First-principles data

[DFT (r2SCAN)] ScInN2 (P3m1): electron band mass = 0.61 mₑ
[revPBE] scandium niobate (P-4m2, no. 115) (remark: doubtful): electron band mass = 0.61 mₑ
[DFT (LDA)] demicheleite-(Cl) (BiSCl) (Pnma), -1% biaxial strain in the (001) plane: electron band mass = 0.72 mₑ
[DFT (r2SCAN)] GeMgO6Sc2 (P2_1/c, no. 14), at 15 GPa: electron band mass = 1.97 mₑ
[DFT-PBE] HfO8SiSnTi (I-4m2, no. 119) (remark: doubtful: the k-points may have missed a band edge, or a crossing of bands): electron band mass = 2.52 mₑ
[BLYP] layered LiCoO2 (R-3m), -0.5% biaxial strain in the (11-20) plane (remark: doubtful): electron band mass = 1.53 mₑ
[DFT (r2SCAN)] alpha-Bi2O3 (P21/c), -3% biaxial strain in the (010) plane: electron band mass = 0.53 mₑ
[PBE+D3(BJ)] 24R-silicon carbide, strained +1.2% in shear between [0001] and [1-100]: electron band mass = 0.46 mₑ [measured: unstrained SiC (α, wurtzite, P63mc): electron mass = 0.6 m_e]